Simulation summary

## Si(100)-(2×1), with one H on each dimer atom, reaction Si-H* + FeCp2 → Si-Fe(C5H5)* + CpH (ligand exchange on a hydrogen-ended surface), 1.18 nm² cell
r²SCAN+rVV10 results
remark: not checked against measurements
E_ads of the unreacted molecule (negative = bound): -0.52 eV
reaction energy ΔE, separated reactants → adsorbed products (before desorption): 1.45 eV

## germanium vacancy (V_Ge) near the interface of SiO2 with (001)-oriented Si0.5Ge0.5 biaxially strained to match silicon, 4.9 Å into the Si0.5Ge0.5 from interface 1, at a site bonded to 2 Ge + 2 Si
hybrid DFT (HSE06) results
remark: one site in one model; this method missed its lab check
trap energy ET − EV for the 0/-1 transition, with respect to the Si0.5Ge0.5 valence band: 0.07 eV
thermodynamic transition level (0/-1), energy below the conduction band edge of Si0.5Ge0.5: 0.67 eV
E(0/-1) − EV, with EV of amorphous SiO2: 4.05 eV
trap depth below the conduction band of amorphous SiO2, 0/-1 transition: 3.43 eV

## oxygen vacancy (V_O) in amorphous gallium zinc oxide with Ga:Zn = 1:5, 150-atom sample no. 7
HSE06 (relaxed in HSE06) + transition-state theory with r²SCAN prefactors results
remark: a learned potential made the glass; not checked against measurements; corrected for the glass's own relaxation
base-10 logarithm of the defect diffusivity in cm²/s at 100 °C, Fermi energy at the conduction band edge, with trapping at charge 0: -22.6
base-10 logarithm of the defect diffusivity in cm²/s at 200 °C, Fermi energy at the conduction band edge, with trapping at charge 0: -18.1
base-10 logarithm of the defect diffusivity in cm²/s at 300 °C, Fermi energy at the conduction band edge, with trapping at charge 0: -15.2
base-10 logarithm of the defect diffusivity in cm²/s at 400 °C, Fermi energy at the conduction band edge, with trapping at charge 0: -13.2

## beta-SiC, aluminum-on-silicon substitution complexed with antisite carbon on the silicon sublattice, 3C polytype, charge 0, spin 1/2, about Cs symmetry, nucleus: C with 3 Si at 1.85 to 1.87 Å and 1 Al at 1.95 Å, 3.27 Å from the atom with the most spin, mean of 2 alike
r²SCAN on HSE06 geometries results
remark: in a test radical the isotropic part was over 25% off the all-electron value
A_iso(¹³C): 10.1 MHz
axial component b of the carbon-13 hyperfine tensor (A∥ = a + 2b): 5.95 MHz

## second transition state for Si-N bond cleavage in the silicon nitride cluster model SiF3-N(SiH3)2 by H3PO4 in water, 1 further explicit water, etchant at 1 mol/L, associative path; at this point: H transfer
ωB97M-V/SMD//B3LYP-D4 results
WBI(Si–N_leaving): 0.62
intrinsic atomic orbital partial charge on the central silicon atom: 1.98 e
q_IAO(leaving N): -1.23 e

## OH-terminated amorphous Ta2O5 (4.7 OH nm⁻²), surface O atom (bonded to H and Ta, and to Al of the adsorbate; 2.2 Å below the adsorbate-free surface's top heavy atom) beside the adsorbed product of the step O-H* + AlEt3 → O-AlEt2* + C2H6, coverage 0.79 per nm²
r²SCAN ΔSCF on r²SCAN+rVV10 geometries results
remark: its lab check passed, but had no case like this; one small patch, and a learned potential made the glass; the surface is metastable, as it has a lower form; the product may have lower forms
binding energy Eb of the oxygen 1s level with respect to the vacuum level of the surface without adsorbates (calibrated to one measured line): 536.57 eV
O 1s CLS relative to the substrate component: 1.34 eV
initial-state contribution to the O 1s core-level shift relative to the substrate peak: 0.06 eV
final-state component of the O 1s CLS (referenced to the substrate line): 1.28 eV

## wet-etch step in which H3PO4 in water breaks the Al-N bond of the AlN cluster model Al(NH2)2(NH3)-NHAl(NH2)2(NH3), 3 further explicit waters, etchant at 1 mol/L, a path on which the metal first binds the new group
B3LYP-D4/C-PCM results
remark: this method missed its lab check; the metal has fewer neighbors than in many solids, so may react far more easily than its film; the metal may hold too few waters; ωB97M-V's barriers on metals are below measured ones; forms with a further bridge, which can be much lower, were left out
ΔG at 25 °C from the lower to the upper of the two points defining the ωB97M-V barrier: 48.1 kJ mol⁻¹

## gas-phase ligand exchange MgCp2 + Al(CH3)3 → Mg(CH3)Cp + Al(CH3)2Cp
collision-limit rate theory on PBE0-D3(BJ)//ωB97X-D3(BJ) results
remark: not checked against measurements; no saddle was found, and the real rate may be far lower; one step's saddle wasn't found in DFT
log10 of the upper-bound bimolecular rate constant in cm³/(molecule·s) at 100 °C (high-pressure limit): -19.3
log10 of the upper-bound bimolecular rate constant in cm³/(molecule·s) at 200 °C (high-pressure limit): -17.0
log10 of the upper-bound bimolecular rate constant in cm³/(molecule·s) at 300 °C (high-pressure limit): -15.5
log10 of the upper-bound bimolecular rate constant in cm³/(molecule·s) at 400 °C (high-pressure limit): -14.4

## In-Zn-O in the amorphous phase (In:Zn at. ratio 5:1), O atom (neighbours Zn at 1.96 Å (which has 4 O), In at 2.11 Å (5 O), In at 2.20 Å (4 O), In at 2.27 Å (6 O); 2.42 Å from the defect) at an O vacancy with one H 2.6 Å away (charge 0; as H on metal; the missing O was bonded to 3 In; the metals nearest to the vacant site are In at 2.0 Å, In at 2.1 Å, In at 2.3 Å, Zn at 3.3 Å and Zn at 3.3 Å)
DFT (r2SCAN) results
remark: not checked against measurements; a learned potential made the glass; it may ionize in a larger cell; this form is never the stable one in HSE06
isotropic ¹⁷O hyperfine constant a_iso: -96.0 MHz
smallest-magnitude principal component of the oxygen-17 hyperfine interaction: -83.0 MHz
intermediate-magnitude principal value of the ¹⁷O hyperfine tensor: -83.0 MHz
largest-magnitude principal value of the ¹⁷O hyperfine tensor: -122 MHz

## zinc-blende SiGe (F-43m), B on Si's site next to interstitial F, an ordered alloy, charge -1, spin 1/2, about C3v symmetry, nucleus: B with 1 F at 1.43 Å and 3 Ge at 2.14 Å, part of the defect, 3.63 Å from the atom with the most spin
r²SCAN on HSE06 geometries results
remark: this charge is never the stable one; probably depends on the cell's size
nuclear quadrupole coupling constant of ¹¹B: 0.97 MHz
spin density integrated over the atom's Voronoi cell: 0.008 electrons

## polar o-HfO2 with 6.25% of the cations replaced by Sc and 1.56% of the O sites left vacant as compensation, (111) film at -2% biaxial strain, one quasi-random Hf30Sc2O63 cell
DFT (PBEsol) results
remark: not checked against measurements
calculated VBM–CBM gap (counting any defect levels): 3.5 eV

## h-BN (P6_3/mmc, no. 194), beryllium-on-boron substitution complexed with a carbon-on-boron substitution, at the measured lattice, charge 0, Cs symmetry, local vibrational mode: the only one
DFT (PBEsol) results
remark: may lie within the host's longitudinal optical band
harmonic vibrational frequency: 1555 1/cm

## hydroxylated monoclinic HfO2(-111), with 2.3 terminal OH and 2.3 bridging OH per nm², reaction O-H* + O-Zr(C5H5)(NMe2)2* → (O)2Zr(C5H5)(NMe2)* + HNMe2 (later ligand exchange; following O-H* + ZrCp(NMe2)3 → O-Zr(C5H5)(NMe2)2* + HNMe2; the grafted Zr is bonded to two O of the surface), 1.31 nm² cell
transition-state theory on r²SCAN+rVV10 results
remark: this method missed its lab check on barriers; a higher saddle may lie on the way; the products lie above the transition state
log10 k (k in s⁻¹) at 100 °C: -1.5
log10 k (k in s⁻¹) at 200 °C: 1.6
log10 k (k in s⁻¹) at 300 °C: 3.7
log10 k (k in s⁻¹) at 400 °C: 5.2

## gaseous NbO(OH)(OiPr)2, name: hydroxodiisopropoxooxoniobium
ωB97M-V without VV10//ωB97X-D3(BJ) results
magnitude of the dipole moment: 0.88 D

## hydroxylated wz-ZnO(0001) (5.6 μ-OH nm⁻²), O atom (in HO2; bonded to H and O, and to Zn of the surface; donating an H bond to O) of the adsorbed product of the step OH* + H2O2 → OOH* + H2O, coverage 0.92 per nm²
HSE06 ΔSCF on r²SCAN+rVV10 geometries results
remark: the slab has an unscreened polarization field; the slab's own field lowers the top's lines by roughly 0.2 eV against the substrate's; the product may have lower forms; less sure, as electrons probably drifted into a level that the hole pulls down
binding energy Eb of the oxygen 1s level with respect to the vacuum level of the surface without adsorbates (calibrated to one measured line): 535.71 eV
O 1s CLS relative to the substrate component: 2.60 eV

## pristine GaAs(110) after adsorption of 0.7 HCl/nm², 1.35 nm² cell
HSE06//r²SCAN+rVV10 results
remark: r2SCAN+rVV10 missed its lab check on level shifts
vacuum level shift relative to the unmodified surface, referenced to the electrostatic potential deep in the slab: 0.25 eV

## hydroxyl-terminated hexagonal La2O3(0001) with a surface OH density of 10.0 nm⁻², C atom (in C6H19N3OTa; bonded to 3 H and N; one of 6 alike) of the adsorbed product of the step O-Ta(NMe2)4* + H2O → O-Ta(NMe2)3(OH)* + HNMe2 (earlier: Ta(NMe2)5 binds at O-H and loses NMe2 as HNMe2), coverage 0.83 per nm²
r²SCAN on r²SCAN+rVV10 geometries results
remark: one of several forms of this termination; the surface is metastable, as it has a lower form; the product may have lower forms
ground-state QTAIM charge of C: 0.38 e
max–min spread in initial-state C 1s chemical shifts among like atoms: 0.50 eV

## Re (P6_3/mmc, no. 194), in shear on (0001) along [1-100], other stresses relaxed
DFT (PBEsol) results
remark: in r2SCAN the structure is unstable, or nearly so, even before it's strained
Cauchy shear stress at 8.8% shear strain: 11.7 GPa
Cauchy shear stress at 9.2% shear strain: 11.5 GPa
Cauchy shear stress at 9.6% shear strain: 10.9 GPa
Cauchy shear stress at 10.5% shear strain: 9.94 GPa

## a 2-atom Sb cluster on bare RuAl(110), lowest form found, unreacted with the surface
RPBE results
remark: the same calculation in r2SCAN+rVV10 missed its lab check
Eb = [n E_adatom/slab − E_cluster/slab − (n − 1) E_slab]/n: 0.02 eV
binding energy of one atom to the rest of the adsorbed cluster, relative to an isolated adatom (positive if bound): 0.04 eV
average energy per atom needed to remove all atoms of the cluster from the surface to vacuum as free atoms: 3.61 eV

## zircon-type ZrSiO4, fluorine-on-oxygen substitution complexed with a fluorine-on-oxygen substitution, charge +1, spin 1/2, about C2 symmetry, nucleus: F with 1 Si at 1.66 Å and 2 Zr at 2.32 to 2.51 Å, part of the defect, 2.32 Å from the atom with the most spin, mean of 2 alike
r²SCAN on HSE06 geometries results
remark: this charge is never the stable one
spin density integrated over the atom's Voronoi cell: 0.038 electrons

## silicon-rich a-SiN:H ([H] = 13 at.%, cell composition Si52N56H16), one Ar atom, at one cell's lowest site, centred 2.11 Å from the nearest atom of the undisturbed glass, closest contact Ar to H 2.38 Å
rev-vdW-DF2 on r²SCAN+rVV10 geometries results
remark: not checked against measurements; the glass is a bond-switching model
energy of solution from the gas phase (negative if energetically favourable): 0.41 eV

## the reaction Zr(N(CH3)2)3(Cp)* + H* → Zr(N(CH3)2)2(Cp)* + HN(CH3)2* on Al-terminated D023-ZrAl3(110)
rev-vdW-DF2 results
remark: this method puts whole depositions too far uphill
energy change of the surface reaction, each species adsorbed on its own: -1.45 eV

## a-SiO2 (4.1 OH/nm²), band of the Si-O stretch of OH bonded to Si (mixed with the motion of the slab's own bonds; the lower in wavenumber of 2 such; one mode per cell) at the reacting site before the step O-H* + (O)2Hf(C5H5)(NMe2)* → (O)3Hf(C5H5)* + HNMe2 (earlier: HfCp(NMe2)3 binds at O-H and loses NMe2 as HNMe2, then the grafted group loses NMe2 as HNMe2 to another O-H), 1.5 nm² cell
DFT (PBEsol) results
remark: such values missed their lab check in r2SCAN+rVV10; one small patch, and a learned potential made the glass
harmonic frequency: 899 1/cm

## monoclinic ZrO2 (P21/c), Ca on Zr's site next to Cl on O's site, charge 0, spin 1/2, on the O site with 3 Zr at a mean 2.09 Å, about C1 symmetry, nucleus: O with 3 Zr at 2.06 to 2.18 Å, 2.44 Å from the atom with the most spin
r²SCAN on HSE06 geometries results
remark: this charge is never the stable one
spin density integrated over the atom's Voronoi cell: 0.102 electrons

## beryllium-doped tetragonal Hf0.5Zr0.5O2 (space group P42/nmc) with Be on 3.12% of its cation sites and compensating vacancies on 1.56% of its O sites, clamped to the polar phase's (111) plane at -2% biaxial strain, in its own lowest orientation, one quasi-random Zr16Hf15BeO63 cell
r²SCAN+rVV10 results
remark: this method missed its lab check; the tetragonal cell is distorted, and is tetragonal only on average
film energy relative to the polar orthorhombic phase (Pca2_1) film: -2.1 meV per formula unit

## wurtzite AlN (P63mc), Sc on Al's site next to a vacancy of Al, net spin 2 μB at charge -1 and 1 μB at charge -2
DD-r²SCAN results
remark: such values missed their lab check
reorganisation energy λ for q = -1, starting at the q = -2 equilibrium geometry: 0.82 eV
mean number of phonons emitted (Huang–Rhys factor) on relaxing in charge state -1 from the charge -2 geometry: 13
accepting-mode phonon energy ħΩ for charge state -1, along the -1/-2 configuration coordinate: 56 meV
reorganisation energy λ for q = -2, starting at the q = -1 equilibrium geometry: 0.85 eV
mean number of phonons emitted (Huang–Rhys factor) on relaxing in charge state -2 from the charge -1 geometry: 13
accepting-mode phonon energy ħΩ for charge state -2, along the -1/-2 configuration coordinate: 59 meV

## amorphous 3:2:1 indium-gallium-zinc oxide, O atom (bonded to 3 In and 1 Zn; 3.19 Å from the defect) at an O vacancy holding one H (charge -1; as H on metal; the missing O was bonded to 1 In, 1 Ga and 1 Zn; nearest metals Zn at 1.9 Å, Ga at 1.9 Å, In at 2.2 Å, Ga at 3.2 Å and In at 3.7 Å)
LAK on r²SCAN geometries results
remark: such values missed their lab check; a learned potential made the glass; metals trap two of the electrons, and in HSE06 such forms are almost never as stable as charge +1
oxygen-17 quadrupolar coupling C_Q: 2.34 MHz

## oxygen-doped GaSb (F-43m) with a dopant concentration of 2.7×10²⁰ atoms/cm³ (1.56% of the antimony replaced), periodic array of neutral dopants, at the undoped r2SCAN+rVV10 lattice, site symmetry 3m, no spin-orbit coupling
DFT (r2SCAN) results
remark: not checked against measurements; another form is close in energy, and other methods may prefer it; the conduction band edge is ill-defined
doping-induced energy shift of the bottom level of the split CB edge manifold: -0.786 eV
lowest-sublevel spectral weight of the split conduction band minimum (CBM): 22 %
energy of the second-lowest split conduction-band-edge level in the doped crystal relative to the undoped edge: 0.080 eV
spectral weight of the second-lowest level of the split conduction band edge: 63 %
ΔE on doping (3rd-lowest sublevel of the split CB edge): 0.383 eV
share of spectral weight in the third-lowest sublevel of the split CBM: 9 %

## a Si vacancy near the interface of Al2O3 on Si(001), 4.6 Å into the Si from interface 1, the upper (001) face of Si against Al2O3, at a site bonded to 4 Si
hybrid DFT (HSE06) results
remark: one site in one model; the defect moves or rebonds away from this site; a nearby site is lower; a lower state of another sort isn't counted; includes a wider rearrangement of the stack; not converged with the cell's size; this method missed its lab check
0/-2 trap level above the silicon valence band edge: 0.82 eV
trap depth below the Si conduction band, 0/-2 transition: 0.31 eV
E(0/-2) − EV, with EV of amorphous Al2O3: 3.02 eV
trap depth below the conduction band of amorphous Al2O3, 0/-2 transition: 2.42 eV

## In2O3 with an amorphous structure, In atom (bonded to 5 O; 2.88 Å from the defect) at interstitial H (charge -1; as H on metal; nearest metals In at 1.9 Å, In at 2.7 Å, In at 2.9 Å, In at 3.1 Å and In at 3.2 Å)
DFT (r2SCAN) results
remark: not checked against measurements; a learned potential made the glass; usually not the lowest form at this charge; without the cell's charged background, about 0.2 eV higher per unit of positive charge; with the core hole its sign may differ
initial-state In 1s core-level binding energy shift relative to the In average in the defect-free film: -0.24 eV
initial-state ΔBE(In 1s) vs. the same atom without the defect: 0.04 eV

## bare (111) face of Cu2O, surface O atom (bonded to Cu, and to C and Al of the adsorbate; 1.2 Å above the adsorbate-free surface's top heavy atom) beside reacted AlMe3 (split into CH3Al (on O), CH3 (on O) and CH3CuO (with CuO from the slab, with no bond to the surface)), coverage 0.81 per nm²
PBEsol ΔSCF on r²SCAN+rVV10 geometries results
remark: its lab check passed, but had no case like this; another termination may be more stable; the surface is metastable, as it has a lower form; includes a rearrangement of the slab; other products may be lower
binding energy Eb of the oxygen 1s level with respect to the vacuum level of the surface without adsorbates (calibrated to one measured line): 536.56 eV
O 1s CLS relative to the substrate component: 0.56 eV

## amorphous In-Zn oxide (In:Zn = 1:2), O atom (bonded to 1 In and 3 Zn at 2.01 to 2.21 Å), defect-free, quenched sample 4
DFT (r2SCAN) results
remark: such values missed their lab check; a learned potential made the glass; the sign means little, as η is near 1
oxygen-17 quadrupolar coupling C_Q: -2.80 MHz
η (EFG): 0.99